Simulation summary

We ran transition-state theory on optB88-vdW//r2SCAN+rVV10 on the reaction Hf(MeCp)2Me2 → C14H19Hf* + H* (by C-H scission; Hf(MeCp)2Me2 = dimethylbis(methylcyclopentadienyl)hafnium) at a full inhibitor layer of butanethiol (bound by BuSH → C4H9S* + ½ H2; 5.7 per nm²) on clean Ru(0001) (supercell area 1.57 nm², p_gas = 10 Pa) (remark: not checked against measurements; from a constrained structure, not a true saddle; the final products' energy is unknown; with estimated vibrations) and found that its log10 of the net rate per site in s⁻¹ at 150 °C, ignoring competing reactions is -62.6, its log10 of the net rate per site in s⁻¹ at 250 °C, ignoring competing reactions is -51.3 and its log10 of the net rate per site in s⁻¹ at 350 °C, ignoring competing reactions is -43.6.
When the reaction MoO2Br2 → MoO2Br* + Br* at a full inhibitor layer of butanethiol (bound by BuSH → C4H9S* + ½ H2; 6.1 per nm²) on bare W(110) (1.48 nm² cell, gas at 10 Pa) is calculated with transition-state theory on optB88-vdW//r2SCAN+rVV10 (remark: not checked against measurements; from a constrained structure, not a true saddle; the adsorbed precursor is ionized, so this holds only at about one per cell; the inhibitors move aside, over an unknown barrier; the top may be a constrained point on the way into the layer; with estimated vibrations), the activation energy for reaction out of the adsorbed state from the Arrhenius equation at 400 °C is 3.04 eV and the lg(k/s⁻¹) for the reaction starting from the adsorbed state, 400 °C is -10.6.
We ran r2SCAN+rVV10 on the reaction Si-H* + Hf(OtBu)4 → Si-OtBu* + HfH(OtBu)3 (Hf(OtBu)4 = tetrakis(tert-butoxo)hafnium) on H-terminated 4H-SiC(0001) (one H per surface Si atom) (1.56 nm² periodic slab model) (remark: on the hexagonally stacked one of this polytype's two terraces) and found that its bond distance of the new Si-O bond in the final state is 1.61 Å.
We ran transition-state theory on optB88-vdW//r2SCAN+rVV10 on the reaction O-H* + SiMe2(C2H4CF3)(NMe2) → O-SiMe2(C2H4CF3)* + HNMe2 (SiMe2(C2H4CF3)(NMe2) = (dimethylamino)dimethyl(3,3,3-trifluoropropyl)silane) on amorphous Al2O3 with 7.2 OH per nm² (1.11 nm² cell, gas at 10 Pa) (remark: r2SCAN+rVV10 missed its lab check on sticking probabilities; a higher saddle may lie on the way; one patch of a glass that a learned potential made; the saddle covers only part of the step; the slab has a lower form) and found that its log kb (base 10, backward reaction, s⁻¹) at 250 °C is -3.9.
We ran transition-state theory on optB88-vdW//r2SCAN+rVV10 on the reaction Ru(tmm)(CO)3 → Ru(CO)3* + tmm* (Ru(tmm)(CO)3 = tricarbonyl(trimethylenemethane)ruthenium) at a full inhibitor layer of butanoic acid (bound by nPrCOOH → C4H7O2* + ½ H2; 6.1 per nm²) on clean Cu(111) (supercell area 1.48 nm², p_gas = 10 Pa) (remark: not checked against measurements; a surface atom is drawn up, over an unknown barrier; from a constrained structure, not a true saddle; its electronic state is in doubt; the final products' energy is unknown; the inhibitors move aside, over an unknown barrier; with estimated vibrations) and found that its log10 of the net rate per site in s⁻¹ at 150 °C, ignoring competing reactions is -34.8, its log10 of the net rate per site in s⁻¹ at 250 °C, ignoring competing reactions is -28.2 and its log10 of the net rate per site in s⁻¹ at 350 °C, ignoring competing reactions is -23.7.
We ran r2SCAN+rVV10 on the reaction O-[C3H9Si]* + GaCl3 → O-GaCl2* + [C3H9Si]Cl at a full inhibitor layer of (dimethylamino)trimethylsilane (bound by SiMe3(NMe2) + H* → SiC3H9* + C2H7N; 2.8 per nm²), less one molecule per cell, on amorphous SiO2 surface bearing 4.1 OH groups per nm² (1.45 nm² periodic slab model) (remark: not checked against measurements; one patch of a glass that a learned potential made; the slab has a lower form) and found that its ETS relative to the separated reactants is 0.49 eV, its ETS − EIS, with the adsorbed state as initial state (IS) is 1.58 eV, its ΔEr for forming the adsorbed products from the non-interacting reactants is -0.37 eV and its E(separated products) − E(separated reactants) is -0.10 eV.
When the reaction [C4H9O3P]H* + HfCl4 → [C4H9O3P]HfCl3* + HCl at a full inhibitor layer of butylphosphonic acid (bound by BuPO3H2 → PC4H10O3* + H*; 2.8 per nm²) on wurtzite CoO(0001) with 5.7 bridging OH per nm² (a model of cobalt's native oxide) (1.40 nm² cell) is calculated with optB88-vdW//r2SCAN+rVV10 (remark: not checked against measurements; a chelated product may be lower; this method nearly closes the oxide's gap), the ΔEr for forming the adsorbed products from the non-interacting reactants is -1.82 eV and the E(separated products) − E(separated reactants) is -1.29 eV.
When H2 adsorbed on AlN(0001), with NH2 on three in four of the top Al atoms and NH3 on the rest, carrying the product of N-H* + Ru(dmpd)2 → N-Ru(dmpd)* + Hdmpd (supercell area 1.00 nm², p_gas = 10 Pa) is calculated with transition-state theory on HSE06-D3(BJ)//r2SCAN+rVV10 (remark: not checked against measurements; the polar slab has an unscreened field; the precursor's own reaction is doubtful; the reference surface relaxed to a lower form), the log10 of the equilibrium fractional coverage by the intact molecule at 250 °C, ignoring reactions is -6.6.
We ran transition-state theory on rev-vdW-DF2//r2SCAN+rVV10 on the reaction Ge-H* + Hf(NMe2)4 → Ge-NMe2* + HfH(NMe2)3 (Hf(NMe2)4 = tetrakis(dimethylamido)hafnium) on Ge(100)-(2×1), with one H on each dimer atom (1.28 nm² cell, gas at 10 Pa) (remark: this method missed its lab check on sticking probabilities; a lower path may exist; with estimated vibrations) and found that its log10 of the net rate per site in s⁻¹ at 150 °C, ignoring competing reactions is -8.4, its log10 of the net rate per site in s⁻¹ at 250 °C, ignoring competing reactions is -7.3, its log10 of the net rate per site in s⁻¹ at 350 °C, ignoring competing reactions is -6.5 and its log10 of the net rate per site in s⁻¹ at 450 °C, ignoring competing reactions is -5.9.
We ran transition-state theory on optB88-vdW//r2SCAN+rVV10 on the reaction MoCl5 → MoCl4* + Cl* at a full inhibitor layer of p-toluidine (bound by toluidine → C7H8N* + ½ H2; 5.6 per nm²) on TiN(100) (clean surface) (supercell area 1.78 nm², p_gas = 10 Pa) (remark: not checked against measurements; from a constrained structure, not a true saddle; the adsorbed precursor is ionized, so this holds only at about one per cell; the top may be a constrained point on the way into the layer; with estimated vibrations) and found that its activation energy for reaction out of the adsorbed state from the Arrhenius equation at 400 °C is 7.33 eV and its lg(k/s⁻¹) for the reaction starting from the adsorbed state, 400 °C is -44.1.
We ran transition-state theory on r2SCAN+rVV10 on the reaction GaCl3 → GaCl2* + Cl* at a full inhibitor layer of aniline (bound by aniline + OH* → C6H6N* + H2O; 4.2 per nm²), less one molecule per cell, on amorphous HfO2 with 6.7 OH per nm² (1.19 nm² cell, gas at 10 Pa) (remark: not checked against measurements; one patch of a glass that a learned potential made; with estimated vibrations) and found that its log10(A / s⁻¹) for the reaction from the adsorbed state at 250 °C is 12.8 and its lg(k/s⁻¹) for the reaction starting from the adsorbed state, 250 °C is 8.1.
We ran r2SCAN+rVV10 on the reaction MoO2Cl2 → MoO2Cl* + Cl* at a full inhibitor layer of (dimethylamino)trimethylsilane (bound by SiMe3(NMe2) → SiC5H14N* + H*; 2.7 per nm²) on bare CoSi2(111), ending in a Si-Co-Si trilayer (1.10 nm² cell) (remark: not checked against measurements; the inhibitors move aside, over an unknown barrier) and found that its ΔEr for forming the adsorbed products from the non-interacting reactants is -1.80 eV.